Calculated properties

cubic boron monoarsenide, Ag on the B site by HSE06 → luminescence band width at 300 K for capture of an electron by the defect with charge 0 0.24 eV
amorphous mixed oxide of indium, gallium and zinc in the atomic proportions 1:2:1, Ga atom (bonded to 4 O; 2.41 Å from the defect) at interstitial H (charge -1; as a hydroxyl; nearest metals Ga at 2.3 Å, Ga at 2.4 Å, In at 2.5 Å, Ga at 2.6 Å and In at 2.9 Å) by r2SCAN (remark: such values missed their lab check; a learned potential made the glass; metals trap two of the electrons, and in HSE06 such forms are almost never as stable as charge +1; includes a lasting rearrangement of the glass) → ⁷¹Ga quadrupolar coupling constant C_Q -15.8 MHz, quadrupolar asymmetry 0.88
Si0.5Ge0.5(100)-(2×1), with one H on each dimer atom, etch step (*Ge)(*Si)(*SiH)Ge(OH) + H2O(g) → (*Ge)(*SiH)Ge(OH)2 + *SiH (H2O breaking the Ge-Si back bond), at the Ge that starts bonded to O at 1.81, Si at 2.40, Si at 2.48 and Ge at 2.45 Å, whose 2.40 Å bond breaks, 1.22 nm² cell by HSE06-D3(BJ)//r2SCAN+rVV10 with a ωB97M-V cluster correction (remark: not checked against measurements; one random arrangement of the alloy) → E_ads of the reactant (negative if bound) -0.47 eV, relative energy of the product (separated reactants = 0) 0.29 eV
hydroxylated monoclinic HfO2(-111), with 2.3 terminal OH and 2.3 bridging OH per nm², band of the umbrella of CH3 bonded to C (2 modes per cell) at the reacting site after the step O-H* + AlEt3 → O-AlEt2* + C2H6, 1.3 nm² cell by r2SCAN+rVV10 (remark: such values missed their lab check in r2SCAN+rVV10; the product may have lower forms) → lowest harmonic frequency in the band 1373 cm⁻¹, harmonic wave number of the uppermost mode in the band 1378 cm⁻¹
α-aluminum(III) oxide, C on the Al site complexed with Ca on the Al site, spin-1/2 center with charge -1 and roughly C1 symmetry by HSE06 → total aluminum spin population 0.03 electrons, total carbon spin population 0.70 electrons, total calcium spin population 0.00 electrons, total oxygen spin population 0.27 electrons
IrCp(CO)2 adsorbed on Ir(111) precovered with 5.6 NH per nm², A = 1.61 nm² by RPBE//rev-vdW-DF2 (remark: the same calculation in rev-vdW-DF2 missed its lab check on clean surfaces; the layer rearranges into a lower form than its reference; an adsorbate's ring lies on the surface, and has nearly left its metal; the layer has a lower arrangement that the search missed; the search may have missed a lower arrangement of the layer; it binds differently on the clean surface) → ΔE_ads relative to the clean surface (positive = weaker adsorption) 1.02 eV
Al-O bond scission in Al(OH)2(H2O)-OSi(OH)3 (Al silicate cluster model) by aqueous HF in the presence of H3O⁺, with 3 extra waters treated explicitly, 1 mol L⁻¹ preassembled etchant, metal first coordinates the incoming group by ωB97M-V/SMD//B3LYP-D4 (remark: this method missed its lab check; the metal has fewer neighbors than in many solids, so may react far more easily than its film; the metal may hold too few waters; ωB97M-V's barriers on metals are below measured ones; forms with a further bridge, which can be much lower, were left out) → activation free energy at 25 °C (largest rise from the reactants or any earlier minimum) 66.2 kJ mol⁻¹, base-10 logarithm of the per-bond Eyring rate in s⁻¹ at 25 °C and a pre-associated etchant concentration of 1 mol L⁻¹ 1.2
ligand-transfer intermediate in the gas-phase reaction TaH(CH3)2Cl2 + BH3 → TaH2(CH3)Cl2 + BH2CH3, S = 0, new bonds formed and old bonds not yet broken by ωB97X-D3(BJ) → separation of the boron and carbon atoms between which the reaction forms a bond 1.64 Å, MBO of the B–C bond that forms in the reaction 0.93
diamond(111), with one H on each top C atom, after replacing 4.6 H per nm² by F, 0.88 nm² cell by HSE06//r2SCAN+rVV10 (remark: r2SCAN+rVV10 missed its lab check on level shifts) → HOMO level of the slab's upper half relative to vacuum -5.63 eV, E_CBM − E_vac for the slab's top half -0.61 eV
(10-10) face of AlN whose topmost Al atoms each carry one NH2 and whose topmost N atoms each carry one H, band of the antisymmetric N-H stretch of weakly hydrogen-bonded NH2 bonded to Al (2 modes per cell) at the reacting site after the step N-H* + N-Hf(NH2)3* → (N)2Hf(NH2)2* + NH3 (earlier: HfCl4 binds at N-H and loses Cl as HCl, then NH3 replaces the grafted group's Cl with NH2, releasing HCl (three times)), simulation cell of 0.9 nm² by PBEsol (remark: not checked against measurements; the product may have lower forms; rough, from few k-points) → in-plane infrared intensity Ix + Iy per cell 270 km/mol
hydroxylated α-cristobalite SiO2(101) (single silanols, 4.9 OH/nm²), band of the O-H stretch of hydrogen-bonded OH bonded to Si (the lower in wavenumber of 2 such; one mode per cell) at the reacting site before the step In-O-H* + HfCl4 → In-O-HfCl3* + HCl (earlier: InMe3 binds at O-H and loses Me as CH4, then H2O replaces the grafted group's Me with OH, releasing CH4 (twice)), simulation cell of 1.6 nm² by PBEsol → ⟨d⟩ of the stretching bonds 1.005 Å
GeO2-covered Ge(001), Ge atom (bonded to 4 Ge at 2.43 to 2.46 Å; 2.8 Å from the defect's centre; 8.0 Å into the Ge from the interface) at interstitial H (charge -1; 7.8 Å into the Ge from the interface) in a stack by r2SCAN ΔSCF on HSE06 geometries (remark: atoms' shifts narrowly missed their lab check; one small model of the interface) → BE(Ge 2p) − mean BE(Ge 2p inside defect-free Ge) -0.39 eV
gaseous GaMe2(CF3), name: dimethyl(trifluoromethyl)gallium by binary-encounter-Bethe (BEB) theory on G0W0 levels//ωB97X-D3(BJ) (remark: not checked against measurements) → σ_ion (total, electron impact, 100 eV) 14.2 Å², σ_ion (total, electron impact, 200 eV) 12.2 Å², σ_ion (total, electron impact, 500 eV) 7.85 Å², σ_ion (total, electron impact, 1000 eV) 4.98 Å²
zincite (zinc monoxide), In on the Zn site complexed with Li on the Zn site, most stable geometry for each charge state by DD-r2SCAN (remark: not checked against measurements) → relaxation volume in charge state 0 3.2 Å^3, formation energy sensitivity to equibiaxial tensile strain in the (001) plane for the defect with charge 0, ∂E_form/∂ε -66 meV/%, strain sensitivity of the defect formation energy under [100] uniaxial tensile stress, signed minimum over orientations (q = 0) -19 meV/%, strain derivative of the defect formation energy for uniaxial stress along [100] (tensile strain positive), charge state 0, maximum over defect orientations -16 meV/%
4H-carborundum, S on the C site complexed with a F interstitial, 4H polytype, charge 0, spin 1/2, on the hexagonal site of C, about Cs symmetry, nucleus: Si with 4 C at 1.88 to 1.89 Å, 2.73 Å from the atom with the most spin by r2SCAN on HSE06 geometries (remark: probably depends on the cell's size) → N↑ − N↓ in the atom's Voronoi cell 0.052 electrons
amorphous In-Ga-Zn oxide (In:Ga:Zn = 1:4:1), O atom (bonded to 3 Ga and 1 Zn; 2.88 Å from the defect) at interstitial H (charge -1; as H on metal; nearest metals Ga at 1.6 Å, Ga at 2.1 Å, In at 3.1 Å, Ga at 3.3 Å and Ga at 3.4 Å) by LAK on r2SCAN geometries (remark: such values missed their lab check; a learned potential made the glass; usually not the lowest form at this charge; includes a lasting rearrangement of the glass) → C_Q(¹⁷O) 2.73 MHz
Si(100)-(2×1), with one F on each dimer atom, etch step (*Si)2SiF2 + Cl2(g) → (*Si)SiClF2 + *SiCl (Cl2 breaking the Si-Si back bond; once the site has reacted with 1 F2), 1.18 nm² cell by RPBE//r2SCAN+rVV10 (remark: r2SCAN+rVV10 missed its lab check on barriers; a lower path may exist; for an etchant aimed at that atom, though a free one may go elsewhere; the molecule's second half may instead land elsewhere or escape) → Ea (reverse) 2.18 eV
ligand-transfer intermediate in the gas-phase reaction WOF4 + TiCl4 → WOClF3 + TiCl3F, S = 0, new bonds formed and old bonds not yet broken by PBE0-D3(BJ)//ωB97X-D3(BJ) (remark: not checked against measurements) → enthalpy change from the free reactants at 298 K -20.3 kJ mol⁻¹
a-InGaZnO4 (cooling rate 270 K/ps), O atom (neighbours Zn at 1.97 Å (which has 4 O), In at 2.07 Å (5 O), Zn at 2.07 Å (4 O), In at 2.20 Å (5 O)), quenched structure 5, no defects, broadening of 1 eV, energy axis shifted so the ZnO peak matches experiment by r2SCAN with a full core hole (remark: such values missed their lab check; a learned potential made the glass) → onset energy of the oxygen K-edge NEXAFS spectrum at the 0.25 Mb level 531.90 eV, O K-edge XAS centroid (528–548 eV) 538.40 eV, O K-edge NEXAFS peak position (1st of 3) 533.6 eV, O K-edge photoabsorption peak location (no. 2 of 3) 536.5 eV, energy of the 3rd of 3 absorption maxima at the oxygen K edge 543.7 eV
α-diarsenic tritelluride (#12), Gd on the As site, 4i Wyckoff site, 3 Te neighbours, mean distance 2.67 Å by r2SCAN+rVV10 with HSE06 band edges (remark: a lower state may be missing; this method missed its lab check) → single stable charge state of the dopant 0.00 e
polar orthorhombic (Pca21) Hf0.5Zr0.5O2 with Ba on 6.25% of the cation sites and compensating vacancies on 3.12% of the O sites, (001) film at 0% biaxial strain, one quasi-random Hf15Zr15Ba2O62 cell, single domain, axis 1 the long one and 3 along the polarization as counted from fluorite by PBEsol (remark: not checked against measurements) → piezoelectric charge constant d33,f of a clamped film, perpendicular to the film plane -4.81 pm/V
TaN(001)–amorphous Al2O3–TaN(001) junction, O atom (bonded to 3 Al at 1.81 to 1.99 Å and 1 Ta at 2.19 Å; 2.0 Å into the amorphous Al2O3 from the electrode's outer plane) in a stack by r2SCAN ΔSCF (remark: atoms' shifts narrowly missed their lab check; one small model of the interface; the stack has a lower, rebuilt form; the shift's zero is unsure by a few tenths of an eV) → O 1s binding energy shift relative to the average in amorphous Al2O3 at 3 to 5.5 Å from the metal -0.41 eV
gas-phase reaction MoOCl2I2 + HI → MoOClI3 + HCl by ωB97M-V//ωB97X-D3(BJ) (remark: this method missed its lab check on transition metals' reaction enthalpies) → enthalpy change of the reaction at 298 K -3.1 kJ mol⁻¹, ΔGr at 1 bar and 100 °C 2.0 kJ mol⁻¹, ΔGr at 1 bar and 200 °C 3.3 kJ mol⁻¹, ΔGr at 1 bar and 300 °C 4.6 kJ mol⁻¹, ΔGr at 1 bar and 400 °C 5.9 kJ mol⁻¹
dissociation of Ru(cyclo[CCHCHCHCHCH])* into Ru* and cyclo[CCHCHCHCHCH]* on the Al/Ru-terminated RuAl(110) surface by harmonic transition-state theory on r2SCAN+rVV10//rev-vdW-DF2 (remark: the same calculation in rev-vdW-DF2 missed its lab check on barriers; the saddle has no imaginary mode on a rigid slab; the slab's lower magnetic state isn't used) → log10(k_rev/s⁻¹) at 300 °C, per site at unit coverages 9.5